Simulation summary

According to LDA, a neutral arsenic vacancy defect (VAs) (next to 2 Al and 2 Ga) in Al5 As2 Ga1 P4 (Cm) (supercell size: 36 atoms, reference: pure elements) (remark: doubtful: it includes the strain energy of another functional's geometry) has a defect formation enthalpy ΔHf of 3.49 eV.

At the r2SCAN level, a (10-11)-oriented surface of In2 Li3 (R-3m) (d_slab = 3.9 Å) (remark: doubtful) shows an electron work function of 2.78 eV.

At the PBEsol level, a neutral B interstitial in V5B2Ge (I4/mcm) (32-atom cell) shows an electronic DOS in a window of about ±0.4 eV centered on the Fermi energy of 0.436 states/eV per atom.

At the PBEsol level, the (110) surface of RuPtNi2 (P4/mmm) (11.2 Å film) shows an electron work function of 5.24 eV.

At the mBEEF level, C3 Si1 Ti1 W1 (P3m1) (remark: doubtful: it includes the strain energy of another functional's geometry) shows a formation energy per atom of 0.12 eV per atom.

At the optPBE-vdW level, Cu1 Fe1 O1 (P4/nmm) (remark: not the ground state) shows a total magnetic moment per atom of 1.00 μB/atom.

At the r2SCAN-L level, a neutral hafnium vacancy defect (Va_Hf) in C5 Hf1 Ta2 V2 (R3m) (supercell size: 40 atoms, reference: pure elements) (remark: doubtful: it includes the strain energy of another functional's geometry) shows a defect formation enthalpy ΔHf of 5.56 eV.

At the HSE12s level, a (110)-oriented surface of Ba2 O7 V2 (C2/m) (d_slab = 12.3 Å) shows a CBM depth below vacuum of 1.56 eV.

At the LDA level, a (110)-oriented surface of Ba1 O8 Ru2 (C2/m) (d_slab = 4.7 Å) shows an electron work function of 5.61 eV.

At the PBEsol level, Ga5 N2 Sb3 (Cm) shows a formation energy per atom of 0.04 eV per atom.

According to r2SCAN, antimony replacing bismuth (SbBi) (site 2 of 2) in Bi2 O6 Pd1 Sr1 (R3) (1 of 8 replaced) has a lattice parameter a of 5.958 angstrom, a unit-cell edge length c of 14.79 angstrom and a mean dopant–neighbour distance over the 6 closest atoms of 2.371 angstrom.

At the PBEsol level, a neutral sulfur vacancy defect (VS) in S1 Te1 Y2 (P6₃/mmc) (supercell of 32 atoms) shows an electronic DOS in a window of about ±0.4 eV centered on the Fermi energy of 0.415 states/eV per atom.

At the r2SCAN+SOC level, Pt5 Rh6 Ta1 (Cmmm) shows an electronic DOS in a window of about ±0.4 eV centered on the Fermi energy of 1.054 states/eV per atom.

At the r2SCAN+SOC level, Ga2 La5 (C2/c) shows an electronic DOS in a window of about ±0.4 eV centered on the Fermi energy of 1.079 states/eV per atom.

At the PBEsol level, a (11-20)-oriented surface of C3 P1 Zr4 (R-3m) (d_slab = 8.4 Å) shows a computed electronic band gap of 0.00 eV.

At the PBEsol level, a (110)-oriented surface of Cu4 Mn1 Pd4 (I4/mmm) (d_slab = 11.1 Å) shows a total magnetic moment per atom of 0.48 μB/atom.